Calculated properties

Within HISS, a substitutional Te impurity in diamond cubic silicon (space group No. 227) (μ_tot(q = +2) = 0 μB, μ_tot(q = +1) = 1 μB) (remark: such barriers missed their lab check, and real ones can be far lower) is found to have an Eb (Marcus), electron capture, q = +2 of 1.31 eV. A missing O atom in sapphire (aluminium oxide) (μ_tot(q = -1) = 1 μB, μ_tot(q = -2) = 0 μB) was studied in r2SCAN (remark: one charge is never the lowest (negative U); one charge would lose its carrier to a band; from an extrapolated curve; such barriers missed their lab check, and real ones can be far lower), where its Eb (Marcus), electron capture, q = -1 equals 0.35 eV. Within r2SCAN, Pt on Si's site in alpha-quartz SiO2 (space group P3221) (net spin 2 μB at charge 0 and 1 μB at charge -1) (remark: one vibration describes it poorly; such barriers missed their lab check, and real ones can be far lower) is found to have an Eb (Marcus), electron capture, q = 0 of 2.22 eV, a classical thermal barrier for hole capture from the 1D configuration-coordinate model, starting charge state -1 of 1.74 eV and a ΔEb for h⁺ capture (Marcus), initial charge state -1 of 0.85 eV. Within HSE06, a vacancy of Si next to interstitial F in zinc-blende SiGe (space group F-43m) (an ordered alloy, net spin 0 μB at charge +1 and 1 μB at charge 0) (remark: the same atoms are lower as another defect; the carrier changes its orbital on the way; such barriers missed their lab check, and real ones can be far lower) is found to have an Eb (Marcus), electron capture, q = +1 of 0.53 eV, a classical thermal barrier for hole capture from the 1D configuration-coordinate model, starting charge state 0 of 0.04 eV and a ΔEb for h⁺ capture (Marcus), initial charge state 0 of 0.04 eV. Within HSE06, the Ir interstitial in monoclinic hafnium dioxide (μ_tot(q = +1) = 0 μB, μ_tot(q = 0) = 1 μB) (remark: one charge is never the lowest (negative U); the carrier changes its orbital on the way; the host also self-traps holes; from an extrapolated curve; such barriers missed their lab check, and real ones can be far lower) is found to have a ΔEb for h⁺ capture (Marcus), initial charge state 0 of 1.55 eV. Within HSE06, a substitutional Ag impurity in diamond-cubic germanium (space group No. 227) (μ_tot(q = -1) = 2 μB, μ_tot(q = -2) = 1 μB) (remark: the spin is unsure; such barriers missed their lab check, and real ones can be far lower) is found to have an Eb (Marcus), electron capture, q = -1 of 0.11 eV. An As substitutional on Si in beta-silicon nitride (μ_tot(q = -1) = 0 μB, μ_tot(q = -2) = 1 μB) was studied in r2SCAN (remark: it has rearranged away from the named sites; one charge is never the lowest (negative U); the carrier changes its orbital on the way; such barriers missed their lab check, and real ones can be far lower), where its Eb (Marcus), electron capture, q = -1 equals 0.11 eV, its classical thermal barrier for hole capture from the 1D configuration-coordinate model, starting charge state -2 equals 2.33 eV and its ΔEb for h⁺ capture (Marcus), initial charge state -2 equals 1.30 eV. Within HSE06, a W substitutional on Zr in monoclinic zirconium oxide (space group No. 14) (μ_tot(q = 0) = 2 μB, μ_tot(q = -1) = 3 μB) (remark: from an extrapolated curve; such barriers missed their lab check, and real ones can be far lower) is found to have an Eb (Marcus), electron capture, q = 0 of 0.13 eV. Within HSE06, a missing Ga atom in zincblende gallium(III) arsenide (space group No. 216) (μ_tot(q = 0) = 3 μB, μ_tot(q = -1) = 2 μB) (remark: the spin is unsure; such barriers missed their lab check, and real ones can be far lower) is found to have an Eb (Marcus), electron capture, q = 0 of 0.90 eV and a ΔEb for h⁺ capture (Marcus), initial charge state -1 of 0.00 eV. A substitutional Cu impurity in diamond (carbon) (μ_tot(q = +1) = 2 μB, μ_tot(q = 0) = 3 μB) was studied in DD-r²SCAN (remark: the spin is unsure; such barriers missed their lab check, and real ones can be far lower), where its ΔEb for h⁺ capture (Marcus), initial charge state 0 equals 0.82 eV. Within DD-r²SCAN, a P substitutional on O in InGaZnO4 (IGZO) (space group No. 10) (ordered cation arrangement, O site bonded to 3 In and 1 Zn at 2.12 Å on average, net magnetization 1 μB (q = +4), 0 μB (q = +3)) (remark: it has rearranged away from the named sites; one charge is never the lowest (negative U); an unsure charge correction; one vibration describes it poorly; such barriers missed their lab check, and real ones can be far lower) is found to have an Eb (Marcus), electron capture, q = +4 of 0.02 eV, a classical thermal barrier for hole capture from the 1D configuration-coordinate model, starting charge state +3 of 0.52 eV and a ΔEb for h⁺ capture (Marcus), initial charge state +3 of 0.36 eV. The Rh interstitial in 4H-silicon carbide (net spin moment: 2 μB for charge +1, 1 μB for charge 0, metastable defect configuration for charge +1) was studied in r2SCAN (remark: a lower electronic state was found; the carrier changes its orbital on the way; such barriers missed their lab check, and real ones can be far lower), where its ΔEb for h⁺ capture (Marcus), initial charge state 0 equals 0.00 eV. Interstitial Ir in wurtzite GaN (space group P63mc) (net spin 0 μB at charge +1 and 1 μB at charge 0) was studied in HISS (remark: a lower electronic state was found; other motions may carry the capture; such barriers missed their lab check, and real ones can be far lower), where its Eb (Marcus), electron capture, q = +1 equals 0.01 eV. Within DD-r²SCAN, a Ga substitutional on P in zincblende indium(III) phosphide (space group No. 216) (μ_tot(q = 0) = 2 μB, μ_tot(q = -1) = 1 μB) (remark: the spin is unsure; the carrier changes its orbital on the way; such barriers missed their lab check, and real ones can be far lower) is found to have an Eb (Marcus), electron capture, q = 0 of 0.18 eV and a ΔEb for h⁺ capture (Marcus), initial charge state -1 of 0.31 eV. S on O's site in bixbyite In2O3 (space group Ia-3) (net spin 0 μB at charge +2 and 1 μB at charge +1) was studied in r2SCAN (remark: one charge is never the lowest (negative U); the host also self-traps holes; from an extrapolated curve; such barriers missed their lab check, and real ones can be far lower), where its ΔEb for h⁺ capture (Marcus), initial charge state +1 equals 0.08 eV. Within HISS, a missing B atom in c-boron arsenide (μ_tot(q = 0) = 3 μB, μ_tot(q = -1) = 2 μB) (remark: the spin is unsure; the carrier changes its orbital on the way; such barriers missed their lab check, and real ones can be far lower) is found to have an Eb (Marcus), electron capture, q = 0 of 1.71 eV and a ΔEb for h⁺ capture (Marcus), initial charge state -1 of 1.11 eV.